Computed values

Crystal & Symmetry & Case & Functional & Surface energy γ [J/m^2] \\
\hline
InSbTe2 & R-3m & (0001) surface & r2SCAN+rVV10 & 0.4 \\
Ni5Lu & P6/mmm & (11-22) surface plane & r²SCAN & 2.3 \\